crystal	system	functional	remark	lower end of the Mo–Mo bond-length range [Å]	longest Mo–Mo bond length [Å]	distance from surface Mo to the bonded S atom of the adsorbate [Å]
clean (110) surface of molybdenum	surface Mo atom (bonded to 10 Mo, and to S of the adsorbate; level with the adsorbate-free surface's top heavy atom) beside reacted SF4 (split into S (on Mo) and 4 × F (on Mo)), adsorbed at an areal density of 0.89/nm²	r²SCAN+rVV10	other products may be lower	2.61	3.35	2.38